* strontium oxide (SrO₃) (P4̄2₁m, tetragonal): MACE-MPA-0 (machine-learned potential) heat of formation -1.45 eV/atom
* strontium silver arsenide (SrAg₆As₂) (P4/mmm, tetragonal), at 6 GPa: OFR2 electronic density of states near the Fermi level (within about 0.2 eV) 0.330 states/eV per atom
* selenium (C222₁, orthorhombic), -3% uniaxial strain along [010]: HSE12 computed E_g 1.93 eV [observed: unstrained Se (trigonal): band gap = 1.8 eV (300 K, direct)]
* calcium silver germanide (CaAg₆Ge₂) (P4/mmm, tetragonal): r2SCAN volume 19.1 Å^3/atom
* indium bismuthide (P6̄m2, hexagonal): r²SCAN+D3(BJ) (remark: doubtful: it relaxed to a cell whose proportions differ from the given one's by over 8%) electronic density of states near the Fermi level (within about 0.2 eV) 0.500 states/eV per atom, mean Fermi velocity ⟨v_F⟩ 11.15 10⁵ m/s
* intermetallic Ru₄CuAl₅ (P4/mmm, tetragonal), +3% uniaxial strain along [100], other dimensions held: PBEsol electronic density of states near the Fermi level (within about 0.2 eV) 0.618 states/eV per atom, strain energy per atom 9.444 meV atom⁻¹, σ (uniaxial, tension positive) 7.858 GPa
* Co2LiSi (Fm-3m): HSEsol c44 162.4 GPa, ν_VRH 0.205, longitudinal wave velocity of the polycrystalline aggregate 7.916 km/s, polycrystalline shear wave velocity 4.821 km/s, Debye temperature from elastic wave velocities 748.5 K
* strontium calcium bismuth selenide (Sr₂Ca₂Bi₂Se) (I4/mmm, tetragonal), at 1 GPa: PET-OMAD-S (machine-learned potential) volume 33.9 Å^3/atom
* intermetallic Ru₂CuAl (P4/mmm, tetragonal): r²SCAN+SOC computed E_g 0.00 eV
* Hf4S (Pm-3m): LDA computed E_g 0.00 eV
* Ti4MoSi3 (Cmmm): r2SCAN electronic density of states near the Fermi level (within about 0.2 eV) 0.825 states/eV per atom
* COSe (R3m, rhombohedral), on the lattice of COS: HSE06+BSE lowest direct exciton binding energy 3.286 eV, optical gap (lowest bright exciton) 4.243 eV